Simulation summary

Task: estimate the PBEsol+DMFT result for WV2O6 [P42/mnm].
Answer: maximum long-time d-shell magnetic moment in the paramagnetic phase 1.909 Bohr magnetons and largest instantaneous d-shell moment m_inst 2.152 Bohr magnetons

Q: What does PBEsol+DMFT give for CoCsF3 [P63/mmc]?
A: The maximum long-time d-shell magnetic moment in the paramagnetic phase is 2.926 Bohr magnetons and the largest instantaneous d-shell moment m_inst is 2.938 Bohr magnetons.

Q: What does PBEsol+DMFT give for NbO6Pb2Ti [P4/mmm]?
A: The maximum long-time d-shell magnetic moment in the paramagnetic phase is 0.174 Bohr magnetons and the largest instantaneous d-shell moment m_inst is 1.461 Bohr magnetons.

Task: estimate the PBEsol+DMFT result for CaGe2MnO7 [C2].
Answer: maximum long-time d-shell magnetic moment in the paramagnetic phase 2.973 Bohr magnetons and largest instantaneous d-shell moment m_inst 3.164 Bohr magnetons

Q: What does PBEsol+DMFT give for TaV2MoO6 [P1]?
A: The maximum long-time d-shell magnetic moment in the paramagnetic phase is 2.763 Bohr magnetons and the largest instantaneous d-shell moment m_inst is 2.894 Bohr magnetons.

Q: What does PBEsol+DMFT give for the (10-10) surface of GeNi2Zn2 [P-3m1] (10.2 Å thick film)?
A: The maximum long-time d-shell magnetic moment in the paramagnetic phase is 0.042 Bohr magnetons, the largest instantaneous d-shell moment m_inst is 0.931 Bohr magnetons and the quasiparticle mass renormalization is 1.179.

Task: estimate the PBEsol+DMFT result for TiNbFe4 [P-3m1].
Answer: maximum long-time d-shell magnetic moment in the paramagnetic phase 0.485 Bohr magnetons, largest instantaneous d-shell moment m_inst 1.850 Bohr magnetons and quasiparticle mass renormalization 1.571

Q: What does PBEsol+DMFT give for a substitutional molybdenum impurity at the niobium site in NbO5V [Pmn21] (25% Mo doping)?
A: The maximum long-time d-shell magnetic moment in the paramagnetic phase is 0.969 Bohr magnetons and the largest instantaneous d-shell moment m_inst is 1.643 Bohr magnetons.

Task: estimate the PBEsol+DMFT result for a neutral Cr vacancy in CrSeBr [P3m1] (27-atom cell).
Answer: maximum long-time d-shell magnetic moment in the paramagnetic phase 3.275 Bohr magnetons and largest instantaneous d-shell moment m_inst 3.478 Bohr magnetons

Q: What does PBEsol+DMFT give for a substitutional chromium impurity at the manganese site in MnPSr [P4/nmm] (site fraction 1/8)?
A: The maximum long-time d-shell magnetic moment in the paramagnetic phase is 2.295 Bohr magnetons and the largest instantaneous d-shell moment m_inst is 2.817 Bohr magnetons.

Task: estimate the PBEsol+DMFT result for the (110) surface of inverse Heusler Fe2GaNi (6.0 Å thick film).
Answer: maximum long-time d-shell magnetic moment in the paramagnetic phase 2.571 Bohr magnetons and largest instantaneous d-shell moment m_inst 2.770 Bohr magnetons

Task: estimate the PBEsol+DMFT result for CoIrMn4Si2 [P-4m2].
Answer: maximum long-time d-shell magnetic moment in the paramagnetic phase 2.764 Bohr magnetons and largest instantaneous d-shell moment m_inst 3.087 Bohr magnetons

Task: estimate the PBEsol+DMFT result for a neutral gold vacancy defect in AuFe4Ta [F-43m] (calculated in a cell of 24 atoms).
Answer: maximum long-time d-shell magnetic moment in the paramagnetic phase 1.469 Bohr magnetons and largest instantaneous d-shell moment m_inst 2.216 Bohr magnetons

Task: estimate the PBEsol+DMFT result for Mn substituting for Pt (site 3 of 3) in Pt5Pd2Zn [Pbam] (10% Mn).
Answer: maximum long-time d-shell magnetic moment in the paramagnetic phase 3.885 Bohr magnetons and largest instantaneous d-shell moment m_inst 3.984 Bohr magnetons

Task: estimate the PBEsol+DMFT result for quaternary Heusler MnRhCoSn [F-43m].
Answer: maximum long-time d-shell magnetic moment in the paramagnetic phase 3.756 Bohr magnetons and largest instantaneous d-shell moment m_inst 3.877 Bohr magnetons

Q: What does PBEsol+DMFT give for a neutral tungsten vacancy defect (site 2 of 3) in N6VW5 [P-6m2] (calculated in a cell of 48 atoms)?
A: The maximum long-time d-shell magnetic moment in the paramagnetic phase is 0.150 Bohr magnetons and the largest instantaneous d-shell moment m_inst is 1.734 Bohr magnetons.